Crystal, Space group, Functional, Result
Sb₃Te₂, C2/m, r2SCAN+D4, formation energy -0.06 eV per atom
ErMoF6, P312, r2SCAN+U, volume 14.9 Å³ per atom